PbSiZn [P63/mmc]
functional: DFT (PBEsol)
E_f: 0.5 eV/atom

D022 tantalum trialuminide
functional: WC
N(E) within ~0.2 eV of EF: 0.164 states/eV per atom
average Fermi velocity: 3.450 10⁵ m/s